Calculated properties

monoclinic Cd3Zn4SSe6 [No. 8] by r2SCAN meta-GGA => E_form -0.81 eV atom⁻¹
ferruccite (NaBF4) [No. 63], (100) slab, t_film = 6.8 Å by r²SCAN+D4 (remark: doubtful: it includes the strain energy of another functional's geometry) => surface energy γ 0.20 J m⁻²
tetragonal TiAu2 [No. 139], substitutional Cd on the Au site, 1 out of 18 by r2SCAN meta-GGA => ΔE_sub 0.87 eV
LaCoAl [Pbcm], (100) surface, 11.1 Å film by vdW-DF3-opt1 => DOS within ~0.2 eV of E_F 0.811 states/eV per atom